| formula | case | functional | remark | infrared intensity (per cell, summed over both in-plane directions) [km/mol] |
|---|---|---|---|---|
| Q³ α-cristobalite SiO2(101) surface (4.9 SiOH nm⁻²) | band of the umbrella of CH3 bonded to Al (2 modes per cell) at the reacting site after the step O-SiMe3* + AlMe3 → O-AlMe2* + SiMe4 (earlier: SiMe3(NMe2) binds at O-H and loses NMe2 as HNMe2), 1.6 nm² cell | GGA-PBEsol | not checked against measurements; the product may have lower forms; rough, from few k-points | 60 |